Calculated properties

When a Se vacancy with added 2 H near the interface of amorphous HfO2 on monolayer WSe2 (1.6 Å into the monolayer WSe2 from interface 1) is calculated with r²SCAN+rVV10 (remark: one site in one model; not checked against measurements), the binding energy (positive if bound) relative to 2 separate atoms of interstitial H 0.3 Å into the monolayer WSe2 (Fermi level at the VBM of monolayer WSe2) is -0.96 eV, the binding energy (positive if bound) relative to 2 separate atoms of interstitial H 0.3 Å into the monolayer WSe2 (Fermi level at mid-gap of monolayer WSe2) is -0.17 eV and the binding energy (positive if bound) relative to 2 separate atoms of interstitial H 0.3 Å into the monolayer WSe2 (Fermi level at the CBM of monolayer WSe2) is 0.98 eV.